Simulation summary

compound  space group  theory  result
Ac<sub>2</sub>CO<sub>5</sub>  Cmcm  r2SCAN  electron effective mass m<sub>n</sub>* (density of states) 0.53 m₀; effective density of states in the conduction band at 300 K 9.7e+18 per cm³; E<sub>CB2</sub> − E<sub>CB1</sub> 0.25 eV; m<sub>h</sub>* 1.8 m₀; valence band DOS mass 3.2 m₀; effective valence band density of states (300 K) 1.5e+20 per cm³
AgBiCr<sub>2</sub>O<sub>8</sub>  P-3m1  r2SCAN  electron effective mass m<sub>n</sub>* (density of states) 4.2 m₀; effective density of states in the conduction band at 300 K 2.2e+20 per cm³; E<sub>CB2</sub> − E<sub>CB1</sub> 0.12 eV; m<sub>h</sub>* 14 m₀; valence band DOS mass 18 m₀; effective valence band density of states (300 K) 2e+21 per cm³
B<sub>4</sub>F<sub>2</sub>Nd<sub>4</sub>O<sub>11</sub>  C2/c  r2SCAN  electron effective mass m<sub>n</sub>* (density of states) 7.1 m₀; effective density of states in the conduction band at 300 K 4.8e+20 per cm³; E<sub>CB2</sub> − E<sub>CB1</sub> 0.01 eV; m<sub>h</sub>* 5.3 m₀; valence band DOS mass 7.5 m₀; effective valence band density of states (300 K) 5.2e+20 per cm³
TlAgSeO4  I-4  r2SCAN  electron effective mass m<sub>n</sub>* (density of states) 9.6 m₀; effective density of states in the conduction band at 300 K 7.4e+20 per cm³; E<sub>CB2</sub> − E<sub>CB1</sub> 1.44 eV; m<sub>h</sub>* 1.8 m₀; valence band DOS mass 6.1 m₀; effective valence band density of states (300 K) 3.8e+20 per cm³
C<sub>14</sub>H<sub>10</sub>N<sub>2</sub>O<sub>6</sub>V  P-1  r2SCAN+rVV10  electron effective mass m<sub>n</sub>* (density of states) 6.5 m₀; effective density of states in the conduction band at 300 K 4.2e+20 per cm³; energy of the next same-spin conduction band above the lowest conduction band 0.00 eV; separation between the spin-up and spin-down conduction band minima 0.14 eV; m<sub>h</sub>* 45 m₀; valence band DOS mass 8.7 m₀
Pu<sub>2</sub>Rb<sub>3</sub>ScTe<sub>6</sub>  C2/m  r2SCAN+rVV10  electron effective mass m<sub>n</sub>* (density of states) 12 m₀; effective density of states in the conduction band at 300 K 1.1e+21 per cm³; energy of the next same-spin conduction band above the lowest conduction band 0.00 eV; m<sub>h</sub>* 0.68 m₀; valence band DOS mass 0.93 m₀; effective valence band density of states (300 K) 2.2e+19 per cm³
Br<sub>6</sub>KTa  F-43m  r2SCAN+rVV10  electron effective mass m<sub>n</sub>* (density of states) 6.3 m₀; effective density of states in the conduction band at 300 K 3.9e+20 per cm³; E<sub>CB2</sub> − E<sub>CB1</sub> 0.00 eV; m<sub>h</sub>* 1.5 m₀; valence band DOS mass 6.6 m₀; effective valence band density of states (300 K) 4.2e+20 per cm³
O<sub>12</sub>P<sub>3</sub>Ti<sub>2</sub>Zn  R-3c  r2SCAN+U  electron effective mass m<sub>n</sub>* (density of states) 12 m₀; effective density of states in the conduction band at 300 K 1e+21 per cm³; energy of the next same-spin conduction band above the lowest conduction band 0.00 eV; separation between the spin-up and spin-down conduction band minima 1.21 eV; m<sub>h</sub>* 6.3 m₀; valence band DOS mass 5.3 m₀
CaO<sub>7</sub>V<sub>5</sub>  P2<sub>1</sub>/m  r2SCAN+U  electron effective mass m<sub>n</sub>* (density of states) 5.1 m₀; effective density of states in the conduction band at 300 K 2.9e+20 per cm³; energy of the next same-spin conduction band above the lowest conduction band 0.00 eV; m<sub>h</sub>* 13 m₀; valence band DOS mass 15 m₀; effective valence band density of states (300 K) 1.5e+21 per cm³
Mg30CrSnO32  P4/mmm  r2SCAN+U  electron effective mass m<sub>n</sub>* (density of states) 0.74 m₀; effective density of states in the conduction band at 300 K 1.6e+19 per cm³; energy of the next same-spin conduction band above the lowest conduction band 0.54 eV; m<sub>h</sub>* 44 m₀; valence band DOS mass 8.0 m₀; effective valence band density of states (300 K) 5.7e+20 per cm³
C₉H₁₆BNS  Cc  r2SCAN+rVV10  electron effective mass m<sub>n</sub>* (density of states) 6.0 m₀; effective density of states in the conduction band at 300 K 3.7e+20 per cm³; E<sub>CB2</sub> − E<sub>CB1</sub> 0.18 eV; m<sub>h</sub>* 20 m₀; valence band DOS mass 10 m₀; effective valence band density of states (300 K) 8.2e+20 per cm³
Sn2VBr6  P21/c  r2SCAN+U+rVV10  electron effective mass m<sub>n</sub>* (density of states) 1.5 m₀; effective density of states in the conduction band at 300 K 4.5e+19 per cm³; energy of the next same-spin conduction band above the lowest conduction band 0.00 eV; separation between the spin-up and spin-down conduction band minima 0.06 eV; m<sub>h</sub>* 8.7 m₀; valence band DOS mass 11 m₀